Crystal & Space group & Functional & Result \\
\hline
YIn$_{3}$Se$_{6}$ & P2$_{1}$/m & r2SCAN+rVV10 & zz component of the Y electric-field-gradient tensor in its principal axis system 2.39 ×10²¹ V/m²; (V$_{xx}$ − V$_{yy}$)/V$_{zz}$ at the Y site 0.24 \\
Ag$_{3}$MnCr$_{2}$Se$_{6}$ & C2/m & DFT-r2SCAN & zz component of the Mn electric-field-gradient tensor in its principal axis system 0.62 ×10²¹ V/m²; (V$_{xx}$ − V$_{yy}$)/V$_{zz}$ at the Mn site 0.36; modulus of the manganese nuclear quadrupole coupling e²Qq/h 4.95 MHz; maximum manganese nuclear quadrupole resonance (NQR) frequency 1.45 MHz; zz component of the Cr electric-field-gradient tensor in its principal axis system 0.41 ×10²¹ V/m²; (V$_{xx}$ − V$_{yy}$)/V$_{zz}$ at the Cr site 0.84 \\
CsAg2HfF8 & C2/m & DFT-r2SCAN & zz component of the Hf electric-field-gradient tensor in its principal axis system -5.39 ×10²¹ V/m²; (V$_{xx}$ − V$_{yy}$)/V$_{zz}$ at the Hf site 0.39; modulus of the hafnium nuclear quadrupole coupling e²Qq/h 439 MHz; maximum hafnium nuclear quadrupole resonance (NQR) frequency 92.7 MHz \\
Fe$_{2}$Ni$_{2}$Pd$_{2}$Pt & C2/m & DFT-r2SCAN & zz component of the Pd electric-field-gradient tensor in its principal axis system 2.06 ×10²¹ V/m²; (V$_{xx}$ − V$_{yy}$)/V$_{zz}$ at the Pd site 0.53; modulus of the palladium nuclear quadrupole coupling e²Qq/h 32.9 MHz; maximum palladium nuclear quadrupole resonance (NQR) frequency 9.41 MHz \\
PrRuSi$_{2}$ & P2$_{1}$/m & DFT-r2SCAN & zz component of the Ru electric-field-gradient tensor in its principal axis system -3.16 ×10²¹ V/m²; (V$_{xx}$ − V$_{yy}$)/V$_{zz}$ at the Ru site 0.18; modulus of the ruthenium nuclear quadrupole coupling e²Qq/h 35.1 MHz; maximum ruthenium nuclear quadrupole resonance (NQR) frequency 10.5 MHz \\
RbTl2PuCl6 & P21/c & r2SCAN+U & zz component of the Rb electric-field-gradient tensor in its principal axis system -2.62 ×10²¹ V/m²; (V$_{xx}$ − V$_{yy}$)/V$_{zz}$ at the Rb site 0.77; modulus of the rubidium nuclear quadrupole coupling e²Qq/h 8.45 MHz; maximum rubidium nuclear quadrupole resonance (NQR) frequency 4.62 MHz; zz component of the Tl electric-field-gradient tensor in its principal axis system 4.38 ×10²¹ V/m²; (V$_{xx}$ − V$_{yy}$)/V$_{zz}$ at the Tl site 0.13 \\
RaSr$_{3}$Pd$_{2}$O$_{4}$F$_{4}$ & P4mm & DFT-r2SCAN & zz component of the Ra electric-field-gradient tensor in its principal axis system -39.4 ×10²¹ V/m²; (V$_{xx}$ − V$_{yy}$)/V$_{zz}$ at the Ra site 0.00 \\
Ca$_{6}$CuZn$_{5}$ & Cmmm & DFT-r2SCAN & zz component of the Cu electric-field-gradient tensor in its principal axis system -0.50 ×10²¹ V/m²; (V$_{xx}$ − V$_{yy}$)/V$_{zz}$ at the Cu site 0.55; modulus of the copper nuclear quadrupole coupling e²Qq/h 2.65 MHz; maximum copper nuclear quadrupole resonance (NQR) frequency 1.39 MHz \\
Sc3Ni4As4 & Immm & DFT-r2SCAN & zz component of the Ni electric-field-gradient tensor in its principal axis system 1.47 ×10²¹ V/m²; (V$_{xx}$ − V$_{yy}$)/V$_{zz}$ at the Ni site 0.17; modulus of the nickel nuclear quadrupole coupling e²Qq/h 5.75 MHz; maximum nickel nuclear quadrupole resonance (NQR) frequency 2.89 MHz \\
MgMn$_{2}$Pd$_{3}$ & P2/m & DFT-r2SCAN & zz component of the Mg electric-field-gradient tensor in its principal axis system -0.36 ×10²¹ V/m²; (V$_{xx}$ − V$_{yy}$)/V$_{zz}$ at the Mg site 0.74; modulus of the magnesium nuclear quadrupole coupling e²Qq/h 1.73 MHz; maximum magnesium nuclear quadrupole resonance (NQR) frequency 0.477 MHz; zz component of the Mn electric-field-gradient tensor in its principal axis system -1.47 ×10²¹ V/m²; (V$_{xx}$ − V$_{yy}$)/V$_{zz}$ at the Mn site 0.06 \\
CuAuGa2Se4 & I-42m & DFT-r2SCAN & zz component of the Cu electric-field-gradient tensor in its principal axis system -2.35 ×10²¹ V/m²; (V$_{xx}$ − V$_{yy}$)/V$_{zz}$ at the Cu site 0.00; modulus of the copper nuclear quadrupole coupling e²Qq/h 12.5 MHz; maximum copper nuclear quadrupole resonance (NQR) frequency 6.26 MHz; zz component of the Ga electric-field-gradient tensor in its principal axis system 1.70 ×10²¹ V/m²; (V$_{xx}$ − V$_{yy}$)/V$_{zz}$ at the Ga site 0.00 \\
SrGaMoO$_{5}$ & C2/c & r2SCAN+U & zz component of the Sr electric-field-gradient tensor in its principal axis system 10.3 ×10²¹ V/m²; (V$_{xx}$ − V$_{yy}$)/V$_{zz}$ at the Sr site 0.03; modulus of the strontium nuclear quadrupole coupling e²Qq/h 75.8 MHz; maximum strontium nuclear quadrupole resonance (NQR) frequency 12.6 MHz; zz component of the Ga electric-field-gradient tensor in its principal axis system 4.09 ×10²¹ V/m²; (V$_{xx}$ − V$_{yy}$)/V$_{zz}$ at the Ga site 0.50 \\
C$_{15}$H$_{15}$FN$_{4}$O$_{2}$S$_{2}$ & P$\bar{1}$ & r2SCAN+rVV10 & zz component of the F electric-field-gradient tensor in its principal axis system 27.1 ×10²¹ V/m²; (V$_{xx}$ − V$_{yy}$)/V$_{zz}$ at the F site 0.26 \\
C$_{3}$H$_{10}$Cl$_{2}$N$_{2}$Pt & Pbcm & r2SCAN+rVV10 & zz component of the N electric-field-gradient tensor in its principal axis system -2.54 ×10²¹ V/m²; (V$_{xx}$ − V$_{yy}$)/V$_{zz}$ at the N site 0.90; modulus of the nitrogen nuclear quadrupole coupling e²Qq/h 1.25 MHz; maximum nitrogen nuclear quadrupole resonance (NQR) frequency 1.22 MHz; zz component of the Cl electric-field-gradient tensor in its principal axis system 16.2 ×10²¹ V/m²; (V$_{xx}$ − V$_{yy}$)/V$_{zz}$ at the Cl site 0.15 \\
Cs2PaSeI5 & I4mm & r2SCAN+rVV10 & zz component of the Se electric-field-gradient tensor in its principal axis system -12.2 ×10²¹ V/m²; (V$_{xx}$ − V$_{yy}$)/V$_{zz}$ at the Se site 0.00 \\
LaHfTaO$_{6}$ & P$\bar{3}$1c & DFT-r2SCAN & zz component of the O electric-field-gradient tensor in its principal axis system 0.86 ×10²¹ V/m²; (V$_{xx}$ − V$_{yy}$)/V$_{zz}$ at the O site 0.46; modulus of the oxygen nuclear quadrupole coupling e²Qq/h 0.533 MHz; maximum oxygen nuclear quadrupole resonance (NQR) frequency 0.154 MHz \\
Ag$_{2}$AuAl & C2/m & DFT-r2SCAN & zz component of the Ag electric-field-gradient tensor in its principal axis system 2.70 ×10²¹ V/m²; (V$_{xx}$ − V$_{yy}$)/V$_{zz}$ at the Ag site 0.72; zz component of the Al electric-field-gradient tensor in its principal axis system -0.57 ×10²¹ V/m²; (V$_{xx}$ − V$_{yy}$)/V$_{zz}$ at the Al site 0.10; modulus of the aluminum nuclear quadrupole coupling e²Qq/h 2.02 MHz; maximum aluminum nuclear quadrupole resonance (NQR) frequency 0.604 MHz \\
BaMnCl$_{4}$ & I4$_{1}$/amd & r2SCAN+U+rVV10 & zz component of the Ba electric-field-gradient tensor in its principal axis system 0.36 ×10²¹ V/m²; (V$_{xx}$ − V$_{yy}$)/V$_{zz}$ at the Ba site 0.00; modulus of the barium nuclear quadrupole coupling e²Qq/h 2.06 MHz; maximum barium nuclear quadrupole resonance (NQR) frequency 1.03 MHz; zz component of the Mn electric-field-gradient tensor in its principal axis system -2.60 ×10²¹ V/m²; (V$_{xx}$ − V$_{yy}$)/V$_{zz}$ at the Mn site 0.00 \\
HgO & I4/mmm & DFT-r2SCAN & zz component of the O electric-field-gradient tensor in its principal axis system -2.61 ×10²¹ V/m²; (V$_{xx}$ − V$_{yy}$)/V$_{zz}$ at the O site 0.00; modulus of the oxygen nuclear quadrupole coupling e²Qq/h 1.62 MHz; maximum oxygen nuclear quadrupole resonance (NQR) frequency 0.485 MHz \\
α-CsReO4 & I41/amd & DFT-r2SCAN & zz component of the Cs electric-field-gradient tensor in its principal axis system -8.54 ×10²¹ V/m²; (V$_{xx}$ − V$_{yy}$)/V$_{zz}$ at the Cs site 0.00; modulus of the cesium nuclear quadrupole coupling e²Qq/h 0.709 MHz; maximum cesium nuclear quadrupole resonance (NQR) frequency 0.152 MHz; zz component of the Re electric-field-gradient tensor in its principal axis system 1.84 ×10²¹ V/m²; (V$_{xx}$ − V$_{yy}$)/V$_{zz}$ at the Re site 0.00 \\
C$_{5}$H$_{18}$CeClO$_{10}$ & P$\bar{1}$ & r2SCAN+rVV10 & zz component of the Cl electric-field-gradient tensor in its principal axis system -3.60 ×10²¹ V/m²; (V$_{xx}$ − V$_{yy}$)/V$_{zz}$ at the Cl site 0.61; modulus of the chlorine nuclear quadrupole coupling e²Qq/h 7.12 MHz; maximum chlorine nuclear quadrupole resonance (NQR) frequency 3.78 MHz \\
Ti$_{6}$FeP$_{2}$ & P$\bar{6}$2m & DFT-r2SCAN & zz component of the Fe electric-field-gradient tensor in its principal axis system 9.48 ×10²¹ V/m²; (V$_{xx}$ − V$_{yy}$)/V$_{zz}$ at the Fe site 0.02; zz component of the P electric-field-gradient tensor in its principal axis system 0.33 ×10²¹ V/m²; (V$_{xx}$ − V$_{yy}$)/V$_{zz}$ at the P site 0.18 \\
C15 Laves phase CeIr$_{2}$ & - & DFT-r2SCAN & zz component of the Ce electric-field-gradient tensor in its principal axis system 0.00 ×10²¹ V/m² \\
In$_{2}$Sn$_{2}$Bi & I4/mmm & r2SCAN+rVV10 & zz component of the Bi electric-field-gradient tensor in its principal axis system -24.0 ×10²¹ V/m²; (V$_{xx}$ − V$_{yy}$)/V$_{zz}$ at the Bi site 0.00; modulus of the bismuth nuclear quadrupole coupling e²Qq/h 245 MHz; maximum bismuth nuclear quadrupole resonance (NQR) frequency 40.8 MHz \\